DFT results

- Be2SiC2 (P-4m2): r2SCAN bulk modulus 218 GPa
- VLi2O2 (P-3m1): r2SCAN bulk modulus 123 GPa
- Nb4ZnS8 (F-43m): r2SCAN+rVV10 bulk modulus 91 GPa
- SnTi2O6 (P-31m): r2SCAN bulk modulus 222 GPa